At the r²SCAN+rVV10 level, a freestanding (111)-oriented Hf0.5Zr0.5O2 thin film 3 cation layers thick, cut from the ferroelectric orthorhombic Pca2_1 phase (polar c axis, alternating Hf/Zr planes, (1×2) surface cell, 1 O²⁻ added to the positive face and as many removed from the negative face per 91 Å²) (remark: not checked against measurements) shows an average bond length of 2-fold coordinated O at the positive polar surface of 2.01 Å, a mean net Bader charge of O coordinated to 2 metal atoms at the positive polar face of -1.26 e, an average bond length of 3-fold coordinated O at the positive polar surface of 2.14 Å, a mean net Bader charge of O coordinated to 3 metal atoms at the positive polar face of -1.33 e, an average bond length of 4-fold coordinated O at the positive polar surface of 2.22 Å and a mean net Bader charge of O coordinated to 4 metal atoms at the positive polar face of -1.34 e.